Formula & Space group & Case & Method & Remark & Result \\
\hline
monoclinic hafnia & - & Nb–Sn defect pair (Nb$_{Hf}$–Sn$_{Hf}$) & DFT (r2SCAN) & - & (+/0) defect level above the top of the valence band 3.14 eV; (0/2−) defect level above the top of the valence band 3.76 eV; (2−/3−) defect level above the top of the valence band 4.22 eV \\
CdI2-type nickel dioxide & - & Ni vacancy (V$_{Ni}$), μ$_i$ fixed by the host's decomposition phases & r2SCAN+rVV10 with HSE06 band edges & further charges may be stable & charge-state +1 formation energy (E$_F$ at the VB maximum) 3.51 eV; charge-state 0 formation energy (E$_F$ at the VB maximum) 4.62 eV; charge-state -1 formation energy (E$_F$ at the VB maximum) 6.37 eV; charge-state -2 formation energy (E$_F$ at the VB maximum) 8.51 eV \\
ordered Mg$_{0.5}$Hg$_{0.5}$SnP$_2$ & #82 & Eu-on-Hg substitution (Eu$_{Hg}$), at the chemical potential limit most favorable to the defect & r2SCAN+rVV10 with HSE06 band edges & - & defect formation enthalpy with the Fermi energy at midgap 1.24 eV \\
CoPd$_2$Se$_2$ & #72 & (110) surface, outermost layer a half-occupied layer of Pd, subsurface Se & DFT (r2SCAN) & - & surface energy σ 0.83 J/m2 \\